Calculated properties

Formula	Symmetry	Method	Result
Sr5InAl5	P-6m2, No. 187	r2SCAN	elastic stiffness C11 69.1 GPa; elastic stiffness C12 19.0 GPa; elastic stiffness C13 19.6 GPa; elastic stiffness C33 73.0 GPa; elastic stiffness C44 17.4 GPa
La8NiGa2	C2/m, No. 12	r2SCAN	elastic stiffness C11 48.5 GPa; elastic stiffness C12 34.7 GPa; elastic stiffness C13 22.4 GPa; elastic stiffness C22 62.1 GPa; elastic stiffness C23 39.6 GPa; elastic stiffness C33 55.0 GPa
EuZrF7	P2_1, No. 4	r2SCAN	formation energy relative to the convex hull 23 meV atom⁻¹; cohesive energy of the solid 5.56 eV atom⁻¹; D_calc 4.31 g/cm3
NH4Li(NH3)4PNH2S3·NH3	P-1	r²SCAN+rVV10	electron density-of-states effective mass 0.65 m_e; effective conduction band density of states (300 K) 1.3e+19 cm^-3; splitting between the lowest and second-lowest conduction bands 0.34 eV; mh 8.0 m_e; density of states effective mass of holes 6.5 m_e; valence band effective density of states Nv at 300 K 4.2e+20 cm^-3
Ca2Pd6ZnB	R-3m, No. 166	r2SCAN	elastic stiffness C11 170 GPa; elastic stiffness C12 69.2 GPa; elastic stiffness C13 86.3 GPa; elastic stiffness C33 137 GPa; elastic stiffness C44 43.6 GPa; elastic stiffness C14 -17.5 GPa
Sc8C4O	R-3m	r2SCAN	elastic stiffness C11 252 GPa; elastic stiffness C12 65.6 GPa; elastic stiffness C13 42.3 GPa; elastic stiffness C33 206 GPa; elastic stiffness C44 55.5 GPa; elastic stiffness C14 15.8 GPa
Ce4Rh4Si3	C2/c	r2SCAN	Ce 5d PDOS at EF (states/eV/Ce atom) 0.39; Ce 4f PDOS at EF (states/eV/Ce atom) 1.43; Rh 4d PDOS at EF (states/eV/Rh atom) 0.25; Si 3p PDOS at EF (states/eV/Si atom) 0.27
La5InS8	I-4, No. 82	GW (G0W0@r²SCAN)	quasiparticle renormalization factor Z at the VBM 0.77; quasiparticle renormalization factor Z at the CBM 0.77
C8H14O2N2	P-1, No. 2	r²SCAN+rVV10	calculated bandgap energy 4.96 eV
CoInZrSe3	Cmcm, No. 63	r2SCAN	hole effective mass along c 0.20 m_e; hole effective mass along the a axis 1.1 m_e; b-axis hole effective mass 2.9 m_e
CsTmSiS4	P2_12_12_1, No. 19	r²SCAN+rVV10	enthalpy of formation -1.68 eV atom⁻¹
AcCrO3	Pm-3m	HSE06	calculated minimum vertical gap between the valence and conduction bands 4.50 eV; calculated band gap with SOC 4.34 eV
Zr5Nb	P-62m, No. 189	r2SCAN	DOS(EF) 1.30 per eV per atom
Fe2NbSn	Fm-3m, No. 225	r2SCAN	bulk modulus K 152 GPa
TaNiGe	Pnma, No. 62	r2SCAN	optical dielectric constant (real part, 633 nm) 7.7; imaginary permittivity ε″ at 633 nm 22
Ba2TbInSe5	Cmc2_1, No. 36	r²SCAN+rVV10	electron effective mass 0.27 m_e
SrAgSbS3	P2_1/m, No. 11	r2SCAN	electron effective mass 0.39 m_e
Y8IrIn2	C2/m, No. 12	r2SCAN	(ρλ)_max (worst transport axis) 44.7 ×10⁻¹⁶ Ω m²
V3RuRh4	Amm2, No. 38	r2SCAN	G-modulus 113 GPa; Young's modulus 294 GPa; Poisson ratio 0.31; D_calc 10.2 g/cm3; bulk modulus under hydrostatic loading 255 GPa; universal anisotropy index A^U 0.37
La12Ru2Pt5	C2/m, No. 12	r2SCAN	La 5d PDOS at EF (states/eV/La atom) 0.94; La 4f PDOS at EF (states/eV/La atom) 0.097; Ru 4d PDOS at EF (states/eV/Ru atom) 0.24; Pt 5d PDOS at EF (states/eV/Pt atom) 0.10
Zr5BBi3	P6_3/mcm, No. 193	r2SCAN	ωp 2.27 eV; Fermi velocity vF (rms) 3.69 ×10⁵ m/s; bulk resistivity × electron mean free path 37.5 ×10⁻¹⁶ Ω m²; lowest free-carrier plasma energy 1.94 eV; largest intraband plasma frequency 2.81 eV; product of resistivity and electron mean free path along the most favourable axis 24.6 ×10⁻¹⁶ Ω m²
CaLa4Y3S8	R-3m, No. 166	r2SCAN	mean Ca Bader volume 12.9 Å³; mean La Bader volume 22.9 Å³; mean Y Bader volume 15.4 Å³; mean S Bader volume 28.0 Å³
Ba2Ni5Sn4	C2/m, No. 12	r2SCAN	electron occupation of the 5p subshell per tin atom 3.3; normalized first moment of the occupied Sn 5p projected density of states about EF -2.63 eV
C15H11NS	Cmc2_1, No. 36	r²SCAN+rVV10	elastic stiffness C44 4.8 GPa; elastic stiffness C55 2.7 GPa; elastic stiffness C66 7.8 GPa